Calculated properties

TaRuCoAl [Pmmm] by BEEF-vdW => orbital moment of the most magnetic element 0.056 μB
NiPtGe<sub>4</sub> [P2<sub>1</sub>2<sub>1</sub>2] by r2SCAN => volume 16.6 Å³/atom
MnFe2Co4Ni2 [P3m1] by PBEsol (remark: doubtful) => formation energy 0.04 eV/atom
Fe<sub>5</sub>Ni<sub>4</sub>Si<sub>3</sub> [Imm2] by HISS => density of states within about 0.4 eV of the Fermi level 0.203 states/eV per atom, spin polarisation near the Fermi level 6.43 %, largest spin moment on one atom 3.329 μB
Al<sub>4</sub>CO<sub>4</sub> [Cmc2<sub>1</sub>], uniaxial [001] strain of +1.5% by HSE06@PBE => calculated smallest direct gap 5.215 eV
Sc<sub>3</sub>Co<sub>2</sub>Ga [P4/mmm], spin-restricted by PBEsol => volume 15.8 Å³/atom
Mo2SSe2Te [P3m1], +3% biaxial strain in the (0001) plane by r2SCAN+rVV10 => volume 22.1 Å³/atom
Ag<sub>2</sub>Fe<sub>3</sub>Ge [R-3m] by WC (remark: not the ground state; doubtful: it includes the strain energy of another functional's geometry) => formation energy 0.18 eV/atom
Zn<sub>5</sub>HgSe<sub>3</sub>Te<sub>3</sub> [P3m1], pressurized to 1 GPa by PBEsol => volume 25.6 Å³/atom
Rb<sub>2</sub>PbBr<sub>4</sub> [C2/m] by HSE06 (remark: doubtful: it relaxed to a cell whose proportions differ from the given one's by over 8%) => volume 39.4 Å³/atom
Mg<sub>3</sub>Pd<sub>2</sub>Zn [Cmmm] by PET-OMAD-S (machine-learned potential) => lowest optical phonon at the zone centre (negative if imaginary) 16.07 cm⁻¹
C10H12N4O5Te [P1] by r2SCAN+D3(BJ) => calculated smallest direct gap 3.122 eV